Simulation summary

Q: What does DFT (r2SCAN) give for Ca<sub>3</sub>SeO<sub>6</sub> [R-3]?
A: The electric field gradient V<sub>zz</sub> at Ca is -1.70 ×10²¹ V/m², the Ca quadrupolar asymmetry parameter η<sub>Q</sub> is 0.97, the magnitude of C<sub>Q</sub>(Ca) is 1.68 MHz and the maximum calcium nuclear quadrupole resonance (NQR) frequency is 0.324 MHz.

Task: estimate the DFT (r2SCAN) result for Zr<sub>4</sub>C<sub>2</sub>SbSe [P-6m2].
Answer: electric field gradient V<sub>zz</sub> at C 0.23 ×10²¹ V/m², C quadrupolar asymmetry parameter η<sub>Q</sub> 0.00, electric field gradient V<sub>zz</sub> at Sb -19.5 ×10²¹ V/m², Sb quadrupolar asymmetry parameter η<sub>Q</sub> 0.00, magnitude of C<sub>Q</sub>(Sb) 256 MHz and maximum antimony nuclear quadrupole resonance (NQR) frequency 76.9 MHz

Q: What does DFT (r2SCAN) give for Ag<sub>2</sub>NiCr<sub>3</sub>Se<sub>8</sub> [R-3m]?
A: The electric field gradient V<sub>zz</sub> at Cr is 1.33 ×10²¹ V/m², the Cr quadrupolar asymmetry parameter η<sub>Q</sub> is 0.80, the magnitude of C<sub>Q</sub>(Cr) is 4.84 MHz and the maximum chromium nuclear quadrupole resonance (NQR) frequency is 2.66 MHz.

Task: estimate the DFT (r2SCAN) result for CeMgPa<sub>2</sub>O<sub>8</sub> [I-4m2].
Answer: electric field gradient V<sub>zz</sub> at O -0.59 ×10²¹ V/m², O quadrupolar asymmetry parameter η<sub>Q</sub> 0.54, magnitude of C<sub>Q</sub>(O) 0.365 MHz and maximum oxygen nuclear quadrupole resonance (NQR) frequency 0.104 MHz